Simulation summary

Compound  Symmetry  Theory  Result
lithium magnesium platinum phosphide (LiMg2Pt2P2)  P-4m2  r²SCAN  solar absorptance αs (flat surface) 56 %; localised surface plasmon Q factor (−ε1/ε2) for 633 nm light 0.00; 633 nm reflectivity 35 %; visible light transmission (VLT) at 10 nm film thickness 44 %; difference in reflectivity between polarization directions at a wavelength of 633 nm 4 points; principal plasma energy ratio ħω_p,mid/ħω_p,max 1
Li-Ba-Pt compound Li2BaPt  Pmmn  r²SCAN  solar absorptance αs (flat surface) 43 %; localised surface plasmon Q factor (−ε1/ε2) for 633 nm light 1.15; 633 nm reflectivity 65 %; visible light transmission (VLT) at 10 nm film thickness 58 %; difference in reflectivity between polarization directions at a wavelength of 633 nm 30 points; principal plasma energy ratio ħω_p,mid/ħω_p,max 0.96
VMo2SiC  Cmcm  r²SCAN  solar absorptance αs (flat surface) 39 %; localised surface plasmon Q factor (−ε1/ε2) for 450 nm light 0.24; 450 nm reflectivity 57 %; difference in reflectivity between polarization directions at a wavelength of 450 nm 6 points
Ti2PNCl2  P-3m1  r²SCAN  solar absorptance αs (flat surface) 63 %; localised surface plasmon Q factor (−ε1/ε2) for 633 nm light 0.00; 633 nm reflectivity 29 %; visible light transmission (VLT) at 10 nm film thickness 48 %
zirconium nickel phosphide (ZrNiP)  P6_3/mmc  r²SCAN  solar absorptance αs (flat surface) 52 %; localised surface plasmon Q factor (−ε1/ε2) for 633 nm light 0.00; 633 nm reflectivity 44 %; visible light transmission (VLT) at 10 nm film thickness 31 %; difference in reflectivity between polarization directions at a wavelength of 633 nm 6 points; principal plasma energy ratio ħω_p,mid/ħω_p,max 0.84
Sc-Ni-Pt compound Sc2NiPt  Fm-3m  r²SCAN  solar absorptance αs (flat surface) 39 %; localised surface plasmon Q factor (−ε1/ε2) for 800 nm light 1.48; 800 nm reflectivity 74 %; visible light transmission (VLT) at 10 nm film thickness 52 %
Li-Sn compound Li5Sn2  R-3m  r²SCAN  solar absorptance αs (flat surface) 54 %; localised surface plasmon Q factor (−ε1/ε2) for 555 nm light 0.00; 555 nm reflectivity 37 %; visible light transmission (VLT) at 10 nm film thickness 34 %; difference in reflectivity between polarization directions at a wavelength of 555 nm 30 points; principal plasma energy ratio ħω_p,mid/ħω_p,max 1
Li-Mg-Hg-Cd compound Li2Mg2HgCd5  P2_1/m  r²SCAN  solar absorptance αs (flat surface) 20 %; localised surface plasmon Q factor (−ε1/ε2) for 300 nm light 2.30; 300 nm reflectivity 77 %; visible light transmission (VLT) at 10 nm film thickness 18 %; difference in reflectivity between polarization directions at a wavelength of 300 nm 5 points; principal plasma energy ratio ħω_p,mid/ħω_p,max 0.94
strontium zinc germanide (SrZn2Ge2)  I4/mmm  r²SCAN  solar absorptance αs (flat surface) 48 %; localised surface plasmon Q factor (−ε1/ε2) for 800 nm light 0.00; 800 nm reflectivity 51 %; visible light transmission (VLT) at 10 nm film thickness 20 %; difference in reflectivity between polarization directions at a wavelength of 800 nm 7 points
sodium copper antimonide (NaCu4Sb2)  R-3m  r²SCAN  solar absorptance αs (flat surface) 51 %; localised surface plasmon Q factor (−ε1/ε2) for 555 nm light 0.00; 555 nm reflectivity 45 %; visible light transmission (VLT) at 10 nm film thickness 31 %; difference in reflectivity between polarization directions at a wavelength of 555 nm 2 points; principal plasma energy ratio ħω_p,mid/ħω_p,max 1
Ca-Sn compound CaSn3  Pm-3m  r²SCAN  solar absorptance αs (flat surface) 17 %; localised surface plasmon Q factor (−ε1/ε2) for 633 nm light 1.56; 633 nm reflectivity 84 %; visible light transmission (VLT) at 10 nm film thickness 18 %
Pt-Pb-Bi compound PtPbBi  F-43m  r2SCAN+rVV10  solar absorptance αs (flat surface) 32 %; ⟨σ_abs⟩/V over the 400–700 nm band for a small sphere in H₂O 19.7 μm² per μm³